Simulation summary

rev-vdW-DF2 run on reaction Rh(C2H4)2(acac)* → Rh(C2H4)2* + acac* on Rh(111) precovered with 5.7 NH per nm², 1.57 nm² cell, acac: acetylacetonate (remark: this method missed its lab check on clean surfaces' barriers; the barrier may be far too high, as the path may not begin at the reactant's lowest pose; it binds differently on the clean surface) finished: difference in gas-referenced transition-state energy between the covered and clean surfaces (covered − clean) = 1.83 eV
r²SCAN with semicore states run on amorphous 1:1:4 indium-gallium-zinc oxide, O atom (bonded to 2 In and 2 Zn at 1.99 to 2.40 Å), sample 6, generated by quenching, no defect introduced (remark: such values missed their lab check; a learned potential made the glass) finished: C_Q (e²qQ/h) of ¹⁷O = -2.42 MHz
r2SCAN meta-GGA run on GaN, Si_Ga–Al_Ga complex, charge +1, Cs symmetry, atom: the defect's Si, with 4 N as neighbours (remark: further local modes may be missing) finished: Einstein frequency along the stiffest axis (all other atoms fixed) = 542 cm⁻¹, single-atom vibrational frequency along the axis of intermediate stiffness with all other atoms frozen = 538 cm⁻¹, lowest principal Einstein frequency of the atom with the rest of the lattice held fixed = 525 cm⁻¹
RPBE//r²SCAN+rVV10 run on bare Mo(100) following bromine adsorption, 2.5 × 10¹⁴ cm⁻² Br added, A = 0.79 nm² per surface cell (remark: r2SCAN+rVV10 missed its lab check on level shifts; r2SCAN+rVV10's magnetism here may be an artefact) finished: vacuum level relative to the Fermi level = 3.93 eV, work function change upon surface modification = 0.02 eV
HSE06 on r²SCAN+rVV10 geometries run on layered hexagonal (held flat) AlN with Ca on 8.33% of the cation sites and Ti on 8.33% of the cation sites, clamped to the wurtzite phase's (0001) plane at +2% biaxial strain, one quasi-random Al40Ca4Ti4N48 cell (remark: not checked against measurements) finished: relative energy with respect to the wurtzite film = 231.9 meV per formula unit
r²SCAN on r²SCAN+rVV10 geometries run on GeSe₂ with an amorphous structure, one HF molecule, at one supercell's bottleneck, with a closest H–Se contact of 2.05 Å and its centre 2.07 Å from the nearest atom of the empty host (remark: not checked against measurements; a learned potential made the glass; a lower path may be missing) finished: permeation activation energy E_P (maximum along the most favorable pathway through the glass, measured from the free gas) = 0.29 eV, E_a for diffusion (highest transition state on the easiest route through the glass vs. the most stable site) = 0.63 eV
r²SCAN+rVV10 on r²SCAN geometries run on bare Si(100), with buckled dimers (p(2×2)), one impact of a neutral 50 eV Ar atom, incident at 55° from the normal, on a line that passes 1.52 Å from Si 0.7 Å below the top and 1.34 Å from Si 1.4 Å below the top, slab at 0 K (remark: not checked against measurements; not converged with the k-mesh; one trajectory, not a mean) finished: post-impact energy of the relaxed slab and all species leaving it, kinetic energy excluded, with respect to the original slab and the isolated projectile = 6.68 eV
DD-r²SCAN run on monoclinic HfO₂, Zr_Hf–F_O complex, lowest-energy structure taken separately for each charge (remark: not checked against measurements) finished: relaxation volume in charge state 0 = 3.8 Å3